First-principles data

HSE06 gives ordered CdSnSb1.5P0.5 in C2, #5 a computed lowest direct bandgap of 0.343 eV and a hole eff. mass (directional harmonic avg.) of 0.060 m₀.
HSE06 gives Bi2Ge2O7 in Fd-3m a computed lowest direct bandgap of 4.499 eV and a hole eff. mass (directional harmonic avg.) of 2.574 m₀.
HSE06+D3 gives C4H9PO4Se in Pc, #7 (at p = 4 GPa) a computed lowest direct bandgap of 5.187 eV.
HSE06 gives In2Al4P5Sb in P3m1, #156 (+1.5% isotropic strain within the (10-10) plane) a computed lowest direct bandgap of 1.064 eV, a total energy per atom referenced to zero strain of 4.916 meV/atom and an average in-plane normal stress (+ tensile, − compressive) of 2.209 GPa.
GW (G0W0 from PBE) predicts that TiGeO4 in Cmmm has a computed lowest direct bandgap of 2.842 eV.
HSE06 predicts that FeGa3 in P42/mnm (+6.75% shear strain between [100] and [001]) has a computed lowest direct bandgap of 1.420 eV.
HSE06 gives BeCd2Te2Se in Cm, #8 a computed lowest direct bandgap of 1.645 eV.
DD-r2SCANH gives Zn3CrO6 in R3 a computed lowest direct bandgap of 1.207 eV and a median energy of optical transitions of 3.493 eV.